Computed values

Formula; Symmetry; Case; Functional; Remark; Result
Sr2Si3Al; P-6m2; on the lattice of Sr2Ga3Al; r2SCAN; -; "mean nearest-neighbour distance 2.801 Å; mean Si-site bond distance (CN = 3) 2.508 Å"
TeSeO4; Ima2, orthorhombic; -; PBEsol+D3(BJ); doubtful: it includes the strain energy of another functional's geometry; formation enthalpy -0.97 eV atom⁻¹
CdHg2ZnTe4; P-4m2, tetragonal; -; r2SCAN+rVV10+SOC; -; atomic volume 32.8 Å^3/atom
ReAlPb; P4/nmm, tetragonal; -; r2SCAN; -; density of states within about 0.2 eV of the Fermi energy 0.576 states/eV per atom
YGaAl2N4; P-42m; -; r2SCAN; -; harmonic average of the effective mass of holes over crystal directions 1.555 m_0
RuPt5; Cmmm, orthorhombic; -; MACE-MPA-0 (machine-learned potential); -; lowest zone-centre optic mode frequency (negative when imaginary) 94.87 cm⁻¹
LiCu3TiSe4; P-43m, cubic; -; WC; -; atomic volume 20.2 Å^3/atom
Ta2Al3Sn; Fmmm, orthorhombic; -; PET-OMat-S (machine-learned potential); -; maximum zone-centre vibrational frequency of the computational cell 345.7 cm⁻¹
HgSbO2F; P2_1/m, monoclinic; -; rVV10; -; electron effective mass 1.12 m_0
Ba3SSe2; P-3m1, trigonal; -; PET-MAD-S 1.6 (machine-learned potential); without LO-TO splitting; highest-frequency Γ mode without LO–TO splitting 213 cm⁻¹
BaCu2P2; I4/mmm; -; HSE06; doubtful: it includes the strain energy of another functional's geometry; formation enthalpy -0.53 eV atom⁻¹
Y2LuAlO6; R-3; -; PBEsol; -; bulk modulus B0 144 GPa
Cd3Al3Sb2AsSe3; Cm, monoclinic; -; AM05; doubtful: it includes the strain energy of another functional's geometry; formation enthalpy -0.41 eV atom⁻¹
Pd2In2Sn; P-3m1, trigonal; -; r2SCAN; -; c-axis resistivity scaling figure of merit (ρ0λ) 32.07 10⁻¹⁶ Ω m²
Mg2Y6Ga3Si; I4mm, tetragonal; biaxially strained by -1.6% in the (001) plane; r2SCAN; -; lowest zone-centre optic mode frequency (negative when imaginary) 77.95 cm⁻¹
SrLaLiSSe2; Cmcm; -; r2SCAN+D3(BJ)-ATM; -; atomic volume 25.7 Å^3/atom